Computed values

Formula	Symmetry	Theory	Median of the energy distribution of optical transitions [eV]
selenium dioxide	No. 135	Hartree-Fock	17.75